Relaxed structures from a DFT study of NO adsorbed on Ru(0001) precovered with 1.3 cod per nm²

They can include metastable forms and reference structures, such as a clean host or a free molecule. Learned potentials proposed many of the starting structures, and made any amorphous part.

A slab (C16H24NORu100), relaxed in rev-vdW-DF2 with the first 50 atoms held:
142
Lattice="13.5531 0 0 -6.7765 11.7373 0 0 0 25" pbc="T T F"
Ru 0 1.565 6
Ru 2.711 1.565 6
Ru 5.421 1.565 6
Ru 8.132 1.565 6
Ru 10.842 1.565 6
Ru -1.355 3.912 6
Ru 1.355 3.912 6
Ru 4.066 3.912 6
Ru 6.777 3.912 6
Ru 9.487 3.912 6
Ru -2.711 6.26 6
Ru 0 6.26 6
Ru 2.711 6.26 6
Ru 5.421 6.26 6
Ru 8.132 6.26 6
Ru -4.066 8.607 6
Ru -1.355 8.607 6
Ru 1.355 8.607 6
Ru 4.066 8.607 6
Ru 6.776 8.607 6
Ru -5.421 10.955 6
Ru -2.711 10.955 6
Ru 0 10.955 6
Ru 2.711 10.955 6
Ru 5.421 10.955 6
Ru 1.355 0.782 8.138
Ru 4.066 0.782 8.138
Ru 6.777 0.782 8.138
Ru 9.487 0.782 8.138
Ru 12.198 0.782 8.138
Ru 0 3.13 8.138
Ru 2.711 3.13 8.138
Ru 5.421 3.13 8.138
Ru 8.132 3.13 8.138
Ru 10.843 3.13 8.138
Ru -1.355 5.477 8.138
Ru 1.355 5.477 8.138
Ru 4.066 5.477 8.138
Ru 6.777 5.477 8.138
Ru 9.487 5.477 8.138
Ru -2.711 7.825 8.138
Ru 0 7.825 8.138
Ru 2.711 7.825 8.138
Ru 5.421 7.825 8.138
Ru 8.132 7.825 8.138
Ru -4.066 10.172 8.138
Ru -1.355 10.172 8.138
Ru 1.355 10.172 8.138
Ru 4.066 10.172 8.138
Ru 6.777 10.172 8.138
Ru 0 1.563 10.259
Ru 2.73 1.561 10.266
Ru 5.407 1.552 10.26
Ru 8.154 1.579 10.279
Ru 10.849 1.558 10.292
Ru -1.359 3.913 10.277
Ru 1.361 3.913 10.267
Ru 4.069 3.904 10.276
Ru 6.794 3.913 10.286
Ru 9.489 3.918 10.252
Ru -2.711 6.249 10.287
Ru 0.011 6.261 10.272
Ru 2.718 6.262 10.264
Ru 5.42 6.256 10.266
Ru 8.142 6.256 10.276
Ru -4.063 8.607 10.263
Ru -1.353 8.599 10.267
Ru 1.361 8.604 10.26
Ru 4.072 8.626 10.268
Ru 6.772 8.605 10.262
Ru 2.729 10.936 10.261
Ru 5.408 10.934 10.256
Ru -5.402 10.959 10.266
Ru -2.701 10.972 10.284
Ru -0.009 10.952 10.264
Ru 1.365 0.768 12.343
Ru 6.782 0.823 12.331
Ru 12.232 0.842 12.32
Ru -0.04 3.139 12.321
Ru 5.463 3.189 12.326
Ru -1.296 5.496 12.333
Ru 1.372 5.482 12.331
Ru 4.078 5.469 12.325
Ru 6.728 5.495 12.327
Ru -2.717 7.801 12.334
Ru -0.018 7.799 12.322
Ru 2.676 7.767 12.323
Ru 8.177 7.814 12.321
Ru -4.095 10.115 12.319
Ru 1.355 10.118 12.335
Ru 6.796 10.159 12.335
Ru 9.516 0.76 12.35
Ru 8.115 3.115 12.401
Ru 10.91 3.107 12.415
Ru 2.743 3.165 12.374
Ru 9.488 5.53 12.428
Ru 5.423 7.788 12.37
Ru -1.354 10.137 12.363
Ru 4.087 0.782 12.82
Ru 4.08 10.172 12.823
N 9.506 3.902 13.65
H 6.813 0.634 14.18
H 9.246 0.582 14.226
H 1.297 1.035 14.162
H 2.439 2.99 14.223
H 6.813 9.95 14.187
H 1.284 10.335 14.168
C 2.454 0.833 14.315
C 5.666 0.811 14.337
H 5.671 8 14.252
C 2.438 10.158 14.319
C 5.668 10.152 14.333
H -1.134 10.388 14.268
C 3.17 2.09 14.379
C 4.949 8.893 14.404
C -1.828 11.291 14.429
C 3.164 11.408 14.404
O 9.481 3.836 14.889
H 1.963 8.181 14.939
H 12.883 0.403 14.954
H 6.153 2.788 14.95
H -4.794 10.605 14.972
C 5.541 1.952 15.333
C 2.562 9.026 15.326
C 5.532 11.281 15.343
C -4.207 11.461 15.349
C 4.098 2.431 15.542
C 4.006 8.559 15.555
C -2.766 10.993 15.593
C 4.084 11.728 15.578
H 4.099 3.523 15.682
H 4.011 7.47 15.709
H 10.839 1.077 15.759
H -2.767 9.908 15.779
H 2.09 0.039 16.297
H 6 1.657 16.297
H 2.09 9.325 16.283
H 6.015 10.99 16.298
H 3.67 1.996 16.462
H 4.419 9.007 16.477
H 3.668 11.25 16.482
H -2.35 11.467 16.5

A slab (C16H24NORu100), relaxed in rev-vdW-DF2 with the first 50 atoms held:
142
Lattice="13.5531 0 0 -6.7765 11.7373 0 0 0 25" pbc="T T F"
Ru 0 1.565 6
Ru 2.711 1.565 6
Ru 5.421 1.565 6
Ru 8.132 1.565 6
Ru 10.842 1.565 6
Ru -1.355 3.912 6
Ru 1.355 3.912 6
Ru 4.066 3.912 6
Ru 6.777 3.912 6
Ru 9.487 3.912 6
Ru -2.711 6.26 6
Ru 0 6.26 6
Ru 2.711 6.26 6
Ru 5.421 6.26 6
Ru 8.132 6.26 6
Ru -4.066 8.607 6
Ru -1.355 8.607 6
Ru 1.355 8.607 6
Ru 4.066 8.607 6
Ru 6.776 8.607 6
Ru -5.421 10.955 6
Ru -2.711 10.955 6
Ru 0 10.955 6
Ru 2.711 10.955 6
Ru 5.421 10.955 6
Ru 1.355 0.782 8.138
Ru 4.066 0.782 8.138
Ru 6.777 0.782 8.138
Ru 9.487 0.782 8.138
Ru 12.198 0.782 8.138
Ru 0 3.13 8.138
Ru 2.711 3.13 8.138
Ru 5.421 3.13 8.138
Ru 8.132 3.13 8.138
Ru 10.843 3.13 8.138
Ru -1.355 5.477 8.138
Ru 1.355 5.477 8.138
Ru 4.066 5.477 8.138
Ru 6.777 5.477 8.138
Ru 9.487 5.477 8.138
Ru -2.711 7.825 8.138
Ru 0 7.825 8.138
Ru 2.711 7.825 8.138
Ru 5.421 7.825 8.138
Ru 8.132 7.825 8.138
Ru -4.066 10.172 8.138
Ru -1.355 10.172 8.138
Ru 1.355 10.172 8.138
Ru 4.066 10.172 8.138
Ru 6.777 10.172 8.138
Ru 1.365 3.914 10.245
Ru 8.155 1.548 10.264
Ru -0.006 1.573 10.281
Ru 2.712 1.555 10.268
Ru 5.422 1.571 10.269
Ru 10.824 1.556 10.271
Ru -1.341 3.917 10.277
Ru 4.063 3.922 10.253
Ru 6.764 3.927 10.257
Ru 9.493 3.919 10.274
Ru -2.718 6.258 10.271
Ru 0.014 6.259 10.286
Ru 2.707 6.253 10.278
Ru 5.421 6.26 10.287
Ru 8.139 6.26 10.259
Ru -4.073 8.605 10.281
Ru -1.349 8.61 10.269
Ru 1.353 8.617 10.279
Ru 4.068 8.614 10.262
Ru 6.78 8.599 10.293
Ru -5.415 10.956 10.267
Ru -2.71 10.954 10.269
Ru 0.006 10.966 10.277
Ru 2.712 10.977 10.261
Ru 5.42 10.972 10.268
Ru 1.339 0.752 12.323
Ru 4.093 0.771 12.325
Ru 6.709 0.788 12.325
Ru 12.271 0.782 12.33
Ru 2.735 3.104 12.326
Ru 5.416 3.132 12.306
Ru 8.1 3.097 12.332
Ru -1.403 5.505 12.319
Ru 2.696 7.825 12.312
Ru -2.665 7.852 12.33
Ru -0.033 7.85 12.328
Ru 5.403 7.859 12.328
Ru -4.067 10.172 12.338
Ru -1.378 10.169 12.331
Ru 6.814 10.173 12.328
Ru 0.018 3.133 12.351
Ru 10.869 3.149 12.37
Ru 6.779 5.446 12.377
Ru 9.54 5.476 12.409
Ru 8.138 7.88 12.428
Ru 1.306 10.196 12.37
Ru 4.129 10.199 12.351
Ru 1.341 5.503 12.454
Ru 4.11 5.513 12.488
Ru 9.483 0.796 12.832
N 8.139 6.247 13.65
H 2.799 2.661 14.186
H 8.27 3.259 14.194
H 3.95 10.015 14.175
H 1.623 10.056 14.226
C 8.68 2.175 14.345
H 10.542 3.243 14.258
H 0.325 3.638 14.323
C 1.254 4.295 14.288
H 2.582 8.103 14.26
C 3.52 11.106 14.321
C 10.128 2.175 14.42
C 4.154 6.552 14.422
C 2.072 11.115 14.397
H 5.062 7.203 14.482
C 4.474 5.164 14.623
C 0.919 5.669 14.581
H -0.165 5.825 14.7
H 5.551 4.996 14.761
C 2.417 3.51 14.868
O 8.073 6.192 14.891
H 6.736 1.569 14.952
C 2.959 7.3 14.977
H 5.462 11.687 14.958
C 11.206 0.04 15.34
C 7.766 1.49 15.346
C 3.662 4.181 15.452
C 1.702 6.595 15.496
C 8.106 0.011 15.572
C 10.879 1.521 15.576
H 11.816 2.073 15.745
H 1.989 2.854 15.655
H 4.342 3.349 15.705
H 0.398 11.187 15.745
H 1.011 7.408 15.78
H 3.341 7.948 15.794
H 7.775 2.05 16.303
H 4.404 11.213 16.294
H 3.405 4.65 16.419
H 1.938 6.071 16.439
H 10.275 1.648 16.491
H 1.947 11.624 16.48

A slab (C16H24NORu100), relaxed in rev-vdW-DF2 with the first 50 atoms held:
142
Lattice="13.5531 0 0 -6.7765 11.7373 0 0 0 25" pbc="T T F"
Ru 0 1.565 6
Ru 2.711 1.565 6
Ru 5.421 1.565 6
Ru 8.132 1.565 6
Ru 10.842 1.565 6
Ru -1.355 3.912 6
Ru 1.355 3.912 6
Ru 4.066 3.912 6
Ru 6.777 3.912 6
Ru 9.487 3.912 6
Ru -2.711 6.26 6
Ru 0 6.26 6
Ru 2.711 6.26 6
Ru 5.421 6.26 6
Ru 8.132 6.26 6
Ru -4.066 8.607 6
Ru -1.355 8.607 6
Ru 1.355 8.607 6
Ru 4.066 8.607 6
Ru 6.776 8.607 6
Ru -5.421 10.955 6
Ru -2.711 10.955 6
Ru 0 10.955 6
Ru 2.711 10.955 6
Ru 5.421 10.955 6
Ru 1.355 0.782 8.138
Ru 4.066 0.782 8.138
Ru 6.777 0.782 8.138
Ru 9.487 0.782 8.138
Ru 12.198 0.782 8.138
Ru 0 3.13 8.138
Ru 2.711 3.13 8.138
Ru 5.421 3.13 8.138
Ru 8.132 3.13 8.138
Ru 10.843 3.13 8.138
Ru -1.355 5.477 8.138
Ru 1.355 5.477 8.138
Ru 4.066 5.477 8.138
Ru 6.777 5.477 8.138
Ru 9.487 5.477 8.138
Ru -2.711 7.825 8.138
Ru 0 7.825 8.138
Ru 2.711 7.825 8.138
Ru 5.421 7.825 8.138
Ru 8.132 7.825 8.138
Ru -4.066 10.172 8.138
Ru -1.355 10.172 8.138
Ru 1.355 10.172 8.138
Ru 4.066 10.172 8.138
Ru 6.777 10.172 8.138
Ru -0.007 1.551 10.27
Ru 2.706 1.564 10.255
Ru 5.439 1.551 10.269
Ru 8.117 1.554 10.258
Ru 10.853 1.567 10.264
Ru -1.356 3.919 10.262
Ru 1.365 3.924 10.274
Ru 4.058 3.923 10.287
Ru 6.784 3.901 10.274
Ru 9.49 3.908 10.27
Ru 5.415 6.243 10.266
Ru -2.708 6.258 10.264
Ru 0.006 6.258 10.287
Ru 2.717 6.268 10.257
Ru 8.134 6.259 10.263
Ru -4.076 8.602 10.27
Ru -1.355 8.609 10.264
Ru 1.362 8.591 10.28
Ru 4.058 8.604 10.271
Ru 6.784 8.631 10.261
Ru -5.436 10.941 10.256
Ru -2.707 10.949 10.273
Ru 5.439 10.942 10.265
Ru 0.003 10.975 10.281
Ru 2.701 10.958 10.273
Ru 1.325 0.825 12.346
Ru 4.08 0.771 12.34
Ru 9.505 0.81 12.349
Ru 12.169 0.846 12.32
Ru 2.675 3.092 12.316
Ru 10.874 3.137 12.322
Ru 0.004 3.157 12.32
Ru 8.159 3.186 12.325
Ru -1.353 5.474 12.335
Ru 6.789 5.461 12.319
Ru 9.478 5.48 12.329
Ru -2.687 7.812 12.326
Ru -0.052 7.832 12.329
Ru 5.47 7.81 12.332
Ru 8.171 7.764 12.324
Ru -1.39 10.107 12.324
Ru 5.449 3.16 12.377
Ru 1.315 5.441 12.426
Ru 4.129 5.451 12.41
Ru 2.697 7.866 12.402
Ru -4.064 10.114 12.354
Ru 1.356 10.139 12.365
Ru 4.064 10.172 12.352
Ru 6.773 0.77 12.818
Ru 6.776 10.159 12.826
N 2.727 6.268 13.637
H 9.549 0.608 14.184
H 1.56 0.754 14.184
H 4.019 1.017 14.166
H 5.154 2.978 14.236
H 5.264 7.869 14.19
H 4.136 9.841 14.244
H -4.096 10.482 14.209
C 5.175 0.819 14.323
C 8.393 0.801 14.322
C 5.993 8.771 14.339
H 1.583 10.38 14.261
C -5.949 11.579 14.322
C 5.885 2.081 14.389
C 5.264 10.023 14.416
C -5.23 10.322 14.392
C 0.89 11.288 14.422
H 8.863 2.792 14.907
O 2.778 6.305 14.877
H -0.658 1.224 14.95
H 7.483 7.387 14.958
H -2.057 10.581 14.964
C 13.341 0.289 15.337
C 8.268 1.951 15.31
C 7.043 8.325 15.343
C -1.482 11.442 15.351
C 6.824 2.419 15.541
C -5.395 9.357 15.563
C -0.038 10.989 15.596
C 5.454 10.995 15.576
H 6.819 3.51 15.691
H -4.443 8.828 15.722
H -0.026 9.906 15.79
H 4.505 11.523 15.761
H 4.806 0.008 16.299
H 0.286 0.558 16.289
H 8.747 1.673 16.27
H 6.551 8.062 16.3
H 6.412 1.973 16.464
H -5.584 9.949 16.476
H 5.658 10.404 16.486
H 0.378 11.474 16.496

A slab (C16H24NORu100), relaxed in rev-vdW-DF2 with the first 50 atoms held:
142
Lattice="13.5531 0 0 -6.7765 11.7373 0 0 0 25" pbc="T T F"
Ru 0 1.565 6
Ru 2.711 1.565 6
Ru 5.421 1.565 6
Ru 8.132 1.565 6
Ru 10.842 1.565 6
Ru -1.355 3.912 6
Ru 1.355 3.912 6
Ru 4.066 3.912 6
Ru 6.777 3.912 6
Ru 9.487 3.912 6
Ru -2.711 6.26 6
Ru 0 6.26 6
Ru 2.711 6.26 6
Ru 5.421 6.26 6
Ru 8.132 6.26 6
Ru -4.066 8.607 6
Ru -1.355 8.607 6
Ru 1.355 8.607 6
Ru 4.066 8.607 6
Ru 6.776 8.607 6
Ru -5.421 10.955 6
Ru -2.711 10.955 6
Ru 0 10.955 6
Ru 2.711 10.955 6
Ru 5.421 10.955 6
Ru 1.355 0.782 8.138
Ru 4.066 0.782 8.138
Ru 6.777 0.782 8.138
Ru 9.487 0.782 8.138
Ru 12.198 0.782 8.138
Ru 0 3.13 8.138
Ru 2.711 3.13 8.138
Ru 5.421 3.13 8.138
Ru 8.132 3.13 8.138
Ru 10.843 3.13 8.138
Ru -1.355 5.477 8.138
Ru 1.355 5.477 8.138
Ru 4.066 5.477 8.138
Ru 6.777 5.477 8.138
Ru 9.487 5.477 8.138
Ru -2.711 7.825 8.138
Ru 0 7.825 8.138
Ru 2.711 7.825 8.138
Ru 5.421 7.825 8.138
Ru 8.132 7.825 8.138
Ru -4.066 10.172 8.138
Ru -1.355 10.172 8.138
Ru 1.355 10.172 8.138
Ru 4.066 10.172 8.138
Ru 6.777 10.172 8.138
Ru 1.363 3.916 10.244
Ru -0.011 1.574 10.274
Ru 2.715 1.551 10.274
Ru 5.42 1.566 10.277
Ru 8.161 1.562 10.261
Ru 10.818 1.562 10.269
Ru -1.34 3.917 10.279
Ru 4.064 3.922 10.252
Ru 6.762 3.927 10.252
Ru 9.493 3.911 10.268
Ru -2.712 6.253 10.267
Ru 0.013 6.257 10.287
Ru 2.706 6.252 10.281
Ru 5.418 6.259 10.29
Ru 8.136 6.257 10.269
Ru -4.063 8.621 10.283
Ru -1.355 8.617 10.279
Ru 1.353 8.614 10.275
Ru 4.072 8.609 10.268
Ru 6.776 8.607 10.275
Ru -5.405 10.954 10.283
Ru -2.71 10.951 10.251
Ru -0.005 10.965 10.283
Ru 2.717 10.978 10.262
Ru 5.417 10.964 10.267
Ru 1.297 0.783 12.319
Ru 6.767 0.816 12.314
Ru 12.264 0.78 12.323
Ru 0.022 3.122 12.348
Ru 2.737 3.1 12.329
Ru 5.411 3.111 12.304
Ru -1.395 5.505 12.319
Ru 6.828 5.474 12.317
Ru 9.493 5.511 12.328
Ru -2.708 7.775 12.33
Ru 2.689 7.825 12.313
Ru 5.455 7.833 12.336
Ru 8.141 7.832 12.336
Ru -0.032 7.855 12.328
Ru 6.816 10.175 12.329
Ru 4.084 0.829 12.402
Ru 10.87 3.143 12.371
Ru 8.103 3.152 12.354
Ru -1.317 10.147 12.418
Ru -4.108 10.154 12.43
Ru 1.307 10.191 12.366
Ru 4.125 10.191 12.351
Ru 1.341 5.499 12.459
Ru 4.105 5.512 12.476
Ru 9.489 0.786 12.825
N -2.694 10.97 13.653
H 2.816 2.655 14.193
H 10.555 3.247 14.248
H 8.287 3.296 14.196
H 3.932 10.026 14.179
H 1.608 10.067 14.227
C 8.68 2.193 14.328
H 0.357 3.632 14.342
C 1.28 4.289 14.307
H 2.595 8.102 14.263
C 3.504 11.116 14.327
C 10.129 2.179 14.406
C 4.172 6.553 14.402
H 5.079 7.211 14.446
C 2.055 11.126 14.398
C 4.502 5.166 14.6
C 0.946 5.663 14.595
H 5.584 5 14.714
H -0.136 5.821 14.717
H 6.727 1.612 14.949
C 2.45 3.508 14.877
O -2.668 11.001 14.893
C 2.983 7.299 14.974
H 5.445 11.68 14.982
C 7.76 1.516 15.332
C 11.186 0.045 15.352
C 3.708 4.176 15.439
C 1.736 6.587 15.505
C 8.076 0.03 15.559
C 10.87 1.531 15.572
H 11.811 2.077 15.741
H 2.034 2.856 15.674
H 4.391 3.341 15.67
H 0.356 11.221 15.714
H 1.046 7.395 15.805
H 3.372 7.947 15.787
H 7.782 2.072 16.29
H 4.367 11.225 16.308
H 3.471 4.638 16.414
H 1.988 6.056 16.441
H 10.262 1.669 16.484
H 1.897 11.632 16.478
